Computed values

CdSr2Sb2 (Cmc21, #36) was studied in r²SCAN, where its formation energy equals -1.03 eV/atom.
Ti2Hf2P (P-3m1, #164) was studied in MACE-MPA-0 (machine-learned potential), where its formation energy equals -0.32 eV/atom.
IrY3Mg3Si2 (P-62m, #189) was studied in optB88-vdW (remark: doubtful: it includes the strain energy of another functional's geometry), where its formation energy equals -0.71 eV/atom.
Within LAK, ordered Sn0.25Si0.75 (Pmn21, #31) (remark: doubtful: it includes the strain energy of another functional's geometry) is found to have a formation energy of 0.15 eV/atom.
L21 AlNi2V was studied in AM05, where its formation energy equals -0.40 eV/atom.
VScO3 (R3c, #161) was studied in BLYP (remark: doubtful: it includes the strain energy of another functional's geometry), where its formation energy equals -3.11 eV/atom.
ordered Li0.5K1.5S (P-4m2, #115) was studied in MACE-MPA-0 (machine-learned potential), where its formation energy equals -0.99 eV/atom.
Within r2SCAN+rVV10, Be2PbSnSeTe3 (Pm, #6) is found to have a formation energy of -0.34 eV/atom.